DFT results

ωB97M-V/SMD//B3LYP-D4 gives the third TS in the Si-O bond-breaking reaction between HF$_{2}$⁻(aq) and the SiO$_{2}$ model cluster Si(OSiH$_{3}$)$_{2}$Cl-OSiH$_{3}$ (3 further explicit waters, etchant at 1 mol/L, associative path; at this point: Si-O breaks) a Si-O Wiberg bond order (bond to the leaving group) of 0.19, an intrinsic atomic orbital charge on the central Si of 1.81 e and an intrinsic atomic orbital charge on the leaving O of -0.87 e. ωB97M-V/SMD//B3LYP-D4 predicts that the second intermediate in the aqueous cleavage of the Si-O bond of Si(OH)3-OSi(OH)3 (a cluster model of SiO2) by HF with H3PO4 (3 further explicit waters, etchant at 1 mol/L, its parts already together, associative path; at this point: adduct) has a Si-O Wiberg bond order (bond to the leaving group) of 0.38, an intrinsic atomic orbital charge on the central Si of 1.94 e, an intrinsic atomic orbital charge on the leaving O of -0.87 e and a Si-F Wiberg bond order (new bond) of 0.53. ωB97M-V/SMD//B3LYP-D4 gives the second transition state in the aqueous cleavage of the Si-O bond of Si(OSiH3)3-OH (a cluster model of SiO2) by HF with acetic acid (3 further explicit waters, etchant at 1 mol/L, its parts already together, associative path; at this point: H transfer) a Si-O Wiberg bond order (bond to the leaving group) of 0.62, an intrinsic atomic orbital charge on the central Si of 1.91 e and an intrinsic atomic orbital charge on the leaving O of -0.78 e. ωB97M-V/SMD//B3LYP-D4 gives the third intermediate in the aqueous cleavage of the Si-O bond of Si(OH)F2-OH by F⁻ (3 further explicit waters, etchant at 1 mol/L, associative path; at this point: adduct) a Si-O Wiberg bond order (bond to the leaving group) of 0.31, an intrinsic atomic orbital charge on the central Si of 1.94 e and an intrinsic atomic orbital charge on the leaving O of -0.71 e. ωB97M-V/SMD//B3LYP-D4 predicts that the intermediate in the aqueous cleavage of the Si-O bond of Si(CH3)3-OSi(OH)3 (a cluster model of a silylated oxide or low-k film) by OH⁻ with N(CH3)4⁺ (3 further explicit waters, etchant at 1 mol/L, its parts already together, associative path; at this point: adduct) has a Si-O Wiberg bond order (bond to the leaving group) of 0.39, an intrinsic atomic orbital charge on the central Si of 1.51 e and an intrinsic atomic orbital charge on the leaving O of -1.03 e. ωB97M-V/SMD//B3LYP-D4 gives the first transition state in the aqueous cleavage of the Si-O bond of Si(OH)F2-OSiH3 (a cluster model of SiO2) by water (helped by NH4⁺) (3 further explicit waters, etchant at 1 mol/L, associative path; at this point: Si-O forms) a Si-O Wiberg bond order (bond to the leaving group) of 0.73, an intrinsic atomic orbital charge on the central Si of 2.00 e, an intrinsic atomic orbital charge on the leaving O of -1.02 e and a Si-O Wiberg bond order (forming bond) of 0.25. ωB97M-V/SMD//B3LYP-D4 gives the fourth intermediate in the aqueous cleavage of the Si-O bond of SiF3-OB(OH)3⁻ (a cluster model of borosilicate glass) by HF (3 further explicit waters, etchant at 1 mol/L, associative path; at this point: adduct) a Si-O Wiberg bond order (bond to the leaving group) of 0.39, an intrinsic atomic orbital charge on the central Si of 1.98 e and an intrinsic atomic orbital charge on the leaving O of -0.73 e. ωB97M-V/SMD//B3LYP-D4 predicts that the second intermediate in the aqueous cleavage of the Si-O bond of Si(OH)F2-OSiH3 (a cluster model of SiO2) by water (3 further explicit waters, in pure water, associative path; at this point: adduct) has a Si-O Wiberg bond order (bond to the leaving group) of 0.68, an intrinsic atomic orbital charge on the central Si of 1.95 e and an intrinsic atomic orbital charge on the leaving O of -1.02 e. ωB97M-V/SMD//B3LYP-D4 gives the second intermediate in the aqueous cleavage of the Si-O bond of SiF2-O in the ring SiF2O(SiH2O)3 (a cluster model of SiO2) by HF2⁻ (3 further explicit waters, etchant at 1 mol/L, associative path; at this point: adduct) a Si-O Wiberg bond order (bond to the leaving group) of 0.48, an intrinsic atomic orbital charge on the central Si of 1.94 e and an intrinsic atomic orbital charge on the leaving O of -0.97 e. ωB97M-V/SMD//B3LYP-D4 predicts that the intermediate in the aqueous cleavage of the Si-O bond of Si(C3H7)(OH)2-OSiH3 (a cluster model of a low-k film or a silane's monolayer) by OH⁻ (3 further explicit waters, etchant at 1 mol/L, associative path; at this point: adduct) has a Si-O Wiberg bond order (bond to the leaving group) of 0.52, an intrinsic atomic orbital charge on the central Si of 1.75 e and an intrinsic atomic orbital charge on the leaving O of -1.05 e. ωB97M-V/SMD//B3LYP-D4 predicts that the first intermediate in the aqueous cleavage of the Si-O bond of Si(OH)2(O⁻)-OSiH3 (a cluster model of SiO2 in an alkali) by acid hydrolysis with H3O⁺ (3 further explicit waters, etchant at 1 mol/L, associative path; at this point: adduct) has a Si-O Wiberg bond order (bond to the leaving group) of 0.62, an intrinsic atomic orbital charge on the central Si of 1.88 e and an intrinsic atomic orbital charge on the leaving O of -1.04 e. ωB97M-V/SMD//B3LYP-D4 predicts that the first transition state in the aqueous cleavage of the Si-O bond of Si(OH)2-O in the ring Si(OH)2O(Si(OH)2O) (a cluster model of strained SiO2) by F⁻ (3 further explicit waters, etchant at 1 mol/L, associative path; at this point: Si-F forms) has a Si-O Wiberg bond order (bond to the leaving group) of 0.64, an intrinsic atomic orbital charge on the central Si of 1.92 e, an intrinsic atomic orbital charge on the leaving O of -1.06 e and a Si-F Wiberg bond order (forming bond) of 0.11.